Simulation summary

crystal & system & functional & remark & Gibbs energy of the fifth transition state relative to the separated reactants (Ge-N breaks, 25 °C) [kJ/mol] & Gibbs energy of the product complex relative to the separated reactants (25 °C) [kJ/mol] \\
\hline
aqueous-phase OH⁻ attack cleaving the Ge–N linkage of the GeF$_{3}$-NHGe(OH)$_{3}$ cluster representing an oxidized germanium nitride surface & with 3 extra explicit water molecules and 1 M etchant, via an associative route & ωB97M-V/SMD//B3LYP-D4 & this method missed its lab check & -104.1 & -120.5 \\